As on Si's site next to Pt on Si's site in diamond cubic Si in Fd-3m (charge -1, spin 1, about C3v symmetry, nucleus: Pt with 3 Si at 2.31 Å and 1 As at 2.42 Å, part of the defect and with the most spin) was studied in r²SCAN on HSE06 geometries (remark: the ground state is unsure; sensitive to the k-mesh), where its net spin on the atom (in its Voronoi cell) equals 0.430 electrons.